First-principles data

At the PBE0-D3(BJ)//ωB97X-D3(BJ) level, the gas-phase dissociative electron attachment e⁻ + AsO2H → As(O)H + O⁻ (remark: not checked against measurements) shows a thermodynamic threshold energy at 0 K of 2.18 eV.
According to CCSD(T)//ωB97X-D3(BJ), the gas-phase dissociative electron attachment e⁻ + PH2(tBu) → PH2⁻ + tBu (remark: not checked against measurements) has a thermodynamic threshold energy at 0 K of 1.60 eV.
According to ωB97M-V//ωB97X-D3(BJ), the gas-phase dissociative electron attachment e⁻ + GeH2(PMe3) → GeH(PMe3)⁻ + H (remark: not checked against measurements) has a thermodynamic threshold energy at 0 K of 2.64 eV.
According to B2GP-PLYP-D3(BJ)//ωB97X-D3(BJ), the gas-phase dissociative ionization e⁻ + Ir(EtCp)(C2H4) → Ir(EtCp) + C2H4⁺ + 2 e⁻ (remark: not checked against measurements) has a thermodynamic threshold energy at 0 K of 13.49 eV.
At the ωB97M-V//ωB97X-D3(BJ) level, the electron-attachment-induced fragmentation of vapor-phase C2F5COF into CF3CF2CO⁻ and neutral F (parent molecule: pentafluoropropionyl fluoride) (remark: not checked against measurements) shows a thermodynamic threshold energy at 0 K of 3.29 eV.
According to r²SCAN-D4//ωB97X-D3(BJ), electron-attachment-induced NH2 loss from gas-phase Hf(NH2)4 giving Hf(NH2)3⁻ (remark: not checked against measurements) has a thermodynamic threshold energy at 0 K of 4.26 eV.
At the PBE0-D3(BJ)//ωB97X-D3(BJ) level, the gas-phase dissociative ionization e⁻ + InH(OH2) → In(OH2)⁺ + H + 2 e⁻ (remark: not checked against measurements) shows a thermodynamic threshold energy at 0 K of 7.58 eV.
According to PBE0-D3(BJ)//ωB97X-D3(BJ), the gas-phase dissociative ionization e⁻ + CClBr2I → CClBr2⁺ + I + 2 e⁻ has a thermodynamic threshold energy at 0 K of 9.45 eV.
According to r²SCAN-D4//ωB97X-D3(BJ), the gas-phase ion-pair formation e⁻ + RuF2(CO) → RuF(CO)⁺ + F⁻ + e⁻ (remark: not checked against measurements; a ground state's spin is unsure) has a thermodynamic threshold energy at 0 K of 9.97 eV.
At the PBE0-D3(BJ)//ωB97X-D3(BJ) level, the gas-phase dissociative electron attachment e⁻ + BCl3(OMe2) → BCl2(OMe2) + Cl⁻ (remark: not checked against measurements) shows a thermodynamic threshold energy at 0 K of 1.31 eV.
According to ωB97M-V//ωB97X-D3(BJ), the gas-phase dissociative electron attachment e⁻ + ZnCl2(SMe2) → ZnCl(SMe2)⁻ (as loosely held pieces) + Cl (remark: not checked against measurements) has a thermodynamic threshold energy at 0 K of 2.68 eV.
According to PBE0-D3(BJ)//ωB97X-D3(BJ), the gas-phase dissociative ionization e⁻ + SiH2(nPr) → SiH(nPr)⁺ + H + 2 e⁻ (remark: not checked against measurements) has a thermodynamic threshold energy at 0 K of 10.57 eV.
At the CCSD(T)//ωB97X-D3(BJ) level, the gas-phase dissociative electron attachment e⁻ + SnH2(OH)2 → SnH2(OH) + OH⁻ (remark: not checked against measurements) shows a thermodynamic threshold energy at 0 K of 2.25 eV.
At the B2GP-PLYP-D3(BJ)//ωB97X-D3(BJ) level, the gas-phase electron-impact dissociative ionization e + SiHF2I → SiHF2⁺ + I + 2e (remark: not checked against measurements) shows a thermodynamic threshold energy at 0 K of 11.67 eV.
At the ωB97M-V//ωB97X-D3(BJ) level, the gas-phase ion-pair formation e⁻ + SnCl3(OtBu) → SnCl2(OtBu)⁺ + Cl⁻ + e⁻ (remark: not checked against measurements) shows a thermodynamic threshold energy at 0 K of 8.04 eV.
At the B2GP-PLYP-D3(BJ)//ωB97X-D3(BJ) level, the gas-phase dissociative ionization e⁻ + CrO2 → CrO + O⁺ + 2 e⁻ (remark: not checked against measurements; spin-contaminated) shows a thermodynamic threshold energy at 0 K of 19.70 eV.
At the r²SCAN-D4//ωB97X-D3(BJ) level, the gas-phase ion-pair formation e⁻ + Al(CH2tBu)Cl2 → AlCl2⁻ + CH2tBu⁺ (rearranged) + e⁻ (remark: not checked against measurements) shows a thermodynamic threshold energy at 0 K of 7.52 eV.
At the ωB97M-V//ωB97X-D3(BJ) level, electron-impact ion-pair formation from gas-phase AlBrI giving AlI⁺ and Br⁻ (remark: not checked against measurements) shows a thermodynamic threshold energy at 0 K of 7.75 eV.
At the PBE0-D3(BJ)//ωB97X-D3(BJ) level, the gas-phase ion-pair formation e⁻ + AcOEt → CH3CH2OCO⁺ + CH3⁻ + e⁻ (parent molecule: ethyl acetate) (remark: not checked against measurements) shows a thermodynamic threshold energy at 0 K of 11.06 eV.
At the PBE0-D3(BJ)//ωB97X-D3(BJ) level, the gas-phase dissociative ionization e⁻ + CF3C≡CF → CF3CC + F⁺ + 2 e⁻ (parent molecule: tetrafluoropropyne) shows a thermodynamic threshold energy at 0 K of 23.16 eV.
At the PBE0-D3(BJ)//ωB97X-D3(BJ) level, gas-phase NO⁺ formation via e⁻ + Co(CO)2(NO)(OH2) → Co(CO)2(OH2) + NO⁺ + 2e⁻ (remark: not checked against measurements) shows a thermodynamic threshold energy at 0 K of 11.49 eV.
At the r²SCAN-D4//ωB97X-D3(BJ) level, the gas-phase dissociative ionization e⁻ + ZnEt(vinyl) → ZnEt + C2H3⁺ + 2 e⁻ (remark: not checked against measurements) shows a thermodynamic threshold energy at 0 K of 11.91 eV.
At the PBE0-D3(BJ)//ωB97X-D3(BJ) level, the gas-phase dissociative ionization e⁻ + SiMe2Et → SiMe2⁺ + C2H5 + 2 e⁻ (remark: not checked against measurements) shows a thermodynamic threshold energy at 0 K of 10.19 eV.
According to B2GP-PLYP-D3(BJ)//ωB97X-D3(BJ), the gas-phase dissociative ionization e⁻ + Sb(SH)3 → Sb(SH)2 + SH⁺ + 2 e⁻ (remark: not checked against measurements) has a thermodynamic threshold energy at 0 K of 12.81 eV.